Q: What does r2SCAN+rVV10 give for body-centered cubic Ta(100) covered by monoclinic HfZrO4(001) (remark: an idealized interface; this method failed its lab check)?
A: The inverse interface capacitance 1/Ci (ions frozen) is -2.0 m²/F and the clamped-ion EOT penalty is -0.7 Å.

Q: What does r2SCAN+rVV10 give for face-centered cubic Pd(111) covered by monoclinic La2SiO5(010) (remark: an idealized interface; this method failed its lab check)?
A: The inverse interface capacitance 1/Ci (ions frozen) is 0.9 m²/F and the clamped-ion EOT penalty is 0.3 Å.

Task: estimate the r2SCAN+rVV10 result for cubic TiC(100) covered by tetragonal LaOBr(001) (remark: an idealized interface; this method failed its lab check).
Answer: inverse interface capacitance 1/Ci (ions frozen) 7.1 m²/F and clamped-ion EOT penalty 2.5 Å

Q: What does r2SCAN+rVV10 give for hexagonal Ru(10-11) covered by orthorhombic LaLuO3(111) (remark: an idealized interface; this method failed its lab check)?
A: The inverse interface capacitance 1/Ci (ions frozen) is -0.5 m²/F and the clamped-ion EOT penalty is -0.2 Å.

Task: estimate the r2SCAN+rVV10 result for body-centered cubic Mo(110) covered by trigonal Si3N4(10-10) (remark: an idealized interface; this method failed its lab check).
Answer: inverse interface capacitance 1/Ci (ions frozen) -1.5 m²/F and clamped-ion EOT penalty -0.5 Å

Task: estimate the r2SCAN+rVV10 result for I-42d SiO2(100) on P-6m2 WC(11-20) (remark: an idealized interface; this method failed its lab check).
Answer: inverse interface capacitance 1/Ci (ions frozen) -1.8 m²/F and clamped-ion EOT penalty -0.6 Å

Q: What does r2SCAN+rVV10 give for ML WS2 covered by rhombohedral Al2O3(0001) (remark: an idealized interface; this method failed its lab check)?
A: The inverse interface capacitance 1/Ci (ions frozen) is 4.5 m²/F and the clamped-ion EOT penalty is 1.6 Å.

Q: What does r2SCAN+rVV10 give for ML MoS2 covered by cubic BaF2(111) (remark: an idealized interface; this method failed its lab check)?
A: The inverse interface capacitance 1/Ci (ions frozen) is 8.7 m²/F and the clamped-ion EOT penalty is 3.0 Å.

Task: estimate the r2SCAN+rVV10 result for face-centered cubic Au(100) covered by monoclinic Al2O3(100) (remark: an idealized interface; this method failed its lab check).
Answer: inverse interface capacitance 1/Ci (ions frozen) 3.0 m²/F and clamped-ion EOT penalty 1.1 Å

Q: What does r2SCAN+rVV10 give for fcc Cu(111) covered by hexagonal BN(0001) (remark: an idealized interface; this method failed its lab check)?
A: The inverse interface capacitance 1/Ci (ions frozen) is 0.2 m²/F and the clamped-ion EOT penalty is 0.1 Å.

Task: estimate the r2SCAN+rVV10 result for hexagonal MoN(11-20) covered by zircon-type ZrSiO4(110) (remark: an idealized interface; this method failed its lab check).
Answer: inverse interface capacitance 1/Ci (ions frozen) 0.1 m²/F and clamped-ion EOT penalty 0.0 Å

Q: What does r2SCAN+rVV10 give for ML WS2 covered by orthorhombic CaZrO3(100) (remark: an idealized interface; this method failed its lab check)?
A: The inverse interface capacitance 1/Ci (ions frozen) is 8.2 m²/F and the clamped-ion EOT penalty is 2.8 Å.

Q: What does r2SCAN+rVV10 give for Ia-3 Lu2O3(110) on Im-3m Nb(110) (remark: an idealized interface; this method failed its lab check)?
A: The inverse interface capacitance 1/Ci (ions frozen) is -1.7 m²/F and the clamped-ion EOT penalty is -0.6 Å.

Task: estimate the r2SCAN+rVV10 result for P42/nmc HfO2(100), distorted by relaxation, on Pm-3m NiAl(110) (remark: an idealized interface; this method failed its lab check).
Answer: inverse interface capacitance 1/Ci (ions frozen) 0.5 m²/F and clamped-ion EOT penalty 0.2 Å

Task: estimate the r2SCAN+rVV10 result for cubic RuAl(110) covered by t-ZrO2(100) (distorted by relaxation) (remark: an idealized interface; this method failed its lab check).
Answer: inverse interface capacitance 1/Ci (ions frozen) -0.3 m²/F and clamped-ion EOT penalty -0.1 Å

Q: What does r2SCAN+rVV10 give for tetragonal MoO2(001) covered by SiO2(001) [P41212] (remark: an idealized interface; this method failed its lab check)?
A: The inverse interface capacitance 1/Ci (ions frozen) is 0.2 m²/F and the clamped-ion EOT penalty is 0.1 Å.

Task: estimate the r2SCAN+rVV10 result for body-centered cubic Nb(100) covered by rhombohedral Ga2O3(01-12) (remark: an idealized interface; this method failed its lab check).
Answer: inverse interface capacitance 1/Ci (ions frozen) -1.5 m²/F and clamped-ion EOT penalty -0.5 Å

Task: estimate the r2SCAN+rVV10 result for face-centered cubic Au(110) covered by rhombohedral AlF3(11-20) (remark: an idealized interface; this method failed its lab check).
Answer: inverse interface capacitance 1/Ci (ions frozen) 5.2 m²/F and clamped-ion EOT penalty 1.8 Å

Task: estimate the r2SCAN+rVV10 result for Pnma LaScO3(100) on Pm-3m FeCo(110) (remark: an idealized interface; this method failed its lab check).
Answer: inverse interface capacitance 1/Ci (ions frozen) -0.7 m²/F and clamped-ion EOT penalty -0.2 Å

Task: estimate the r2SCAN+rVV10 result for face-centered cubic Rh(100) covered by tetragonal LaOF(001) (remark: an idealized interface; this method failed its lab check).
Answer: inverse interface capacitance 1/Ci (ions frozen) -0.9 m²/F and clamped-ion EOT penalty -0.3 Å

Task: estimate the r2SCAN+rVV10 result for Fm-3m HfO2(110), distorted by relaxation, on P42/mnm MoO2(100) (remark: an idealized interface; this method failed its lab check).
Answer: inverse interface capacitance 1/Ci (ions frozen) 3.9 m²/F and clamped-ion EOT penalty 1.4 Å

Q: What does r2SCAN+rVV10 give for tetragonal MoO2(100) covered by TiO2(101) [P42/mnm], which rearranged (remark: carriers leaked into the film; an idealized interface; this method failed its lab check)?
A: The inverse interface capacitance 1/Ci (ions frozen) is 1.2 m²/F and the clamped-ion EOT penalty is 0.4 Å.

Task: estimate the r2SCAN+rVV10 result for tetragonal TiAl(101) covered by cubic HfO2(110) (distorted by relaxation), which rearranged (remark: an idealized interface; this method failed its lab check).
Answer: inverse interface capacitance 1/Ci (ions frozen) -0.3 m²/F and clamped-ion EOT penalty -0.1 Å

Task: estimate the r2SCAN+rVV10 result for body-centered cubic Ta(100) covered by monoclinic La2SiO5(100) (remark: carriers leaked into the film; an idealized interface; this method failed its lab check).
Answer: inverse interface capacitance 1/Ci (ions frozen) -3.1 m²/F and clamped-ion EOT penalty -1.1 Å

Task: estimate the r2SCAN+rVV10 result for hexagonal WC(11-20) covered by cubic ZrO2(110) (distorted by relaxation) (remark: an idealized interface; this method failed its lab check).
Answer: inverse interface capacitance 1/Ci (ions frozen) -0.6 m²/F and clamped-ion EOT penalty -0.2 Å

Task: estimate the r2SCAN+rVV10 result for Pbam PbZrO3(001), distorted by relaxation, on Fm-3m Pd(100) (remark: an idealized interface; this method failed its lab check).
Answer: inverse interface capacitance 1/Ci (ions frozen) -0.9 m²/F and clamped-ion EOT penalty -0.3 Å

Task: estimate the r2SCAN+rVV10 result for P41212 SiO2(001) on Fm-3m HfN(100) (remark: an idealized interface; this method failed its lab check).
Answer: inverse interface capacitance 1/Ci (ions frozen) 3.4 m²/F and clamped-ion EOT penalty 1.2 Å

Q: What does r2SCAN+rVV10 give for Si(100) covered by SiO2, rough model (remark: an idealized interface; not checked against measurements)?
A: The inverse interface capacitance 1/Ci (ions frozen) is 9.8 m²/F and the clamped-ion EOT penalty is 3.4 Å.

Task: estimate the r2SCAN+rVV10 result for hexagonal Co(10-11) covered by trigonal Si3N4(10-10), which rearranged (remark: an idealized interface; this method failed its lab check).
Answer: inverse interface capacitance 1/Ci (ions frozen) -2.1 m²/F and clamped-ion EOT penalty -0.7 Å

Task: estimate the r2SCAN+rVV10 result for cubic RuAl(110) covered by orthorhombic YAlO3(100) (remark: an idealized interface; this method failed its lab check).
Answer: inverse interface capacitance 1/Ci (ions frozen) -0.8 m²/F and clamped-ion EOT penalty -0.3 Å

Task: estimate the r2SCAN+rVV10 result for fcc Cu(100) covered by t-HfO2(001) (remark: an idealized interface; this method failed its lab check).
Answer: inverse interface capacitance 1/Ci (ions frozen) 0.6 m²/F and clamped-ion EOT penalty 0.2 Å

Task: estimate the r2SCAN+rVV10 result for face-centered cubic Pt(111) covered by trigonal SiO2(10-10) (remark: an idealized interface; this method failed its lab check).
Answer: inverse interface capacitance 1/Ci (ions frozen) -3.4 m²/F and clamped-ion EOT penalty -1.2 Å